First-principles data

DFT (r2SCAN) run on underdense amorphous InGaZnO4 of density 5.53 g/cm³, In atom (bonded to 4 O; to 5 O without the defect; 2.89 Å from the defect) at interstitial H (charge -1; as a hydroxyl; nearest metals Zn at 2.4 Å, Zn at 2.4 Å, Ga at 2.5 Å, In at 2.9 Å and Ga at 2.9 Å) (remark: such values missed their lab check, which had only other elements; a learned potential made the glass; metals trap two of the electrons, and in HSE06 such forms are almost never as stable as charge +1; includes a lasting rearrangement of the glass) finished: indium-115 quadrupolar coupling C_Q = 289 MHz, quadrupolar asymmetry = 0.42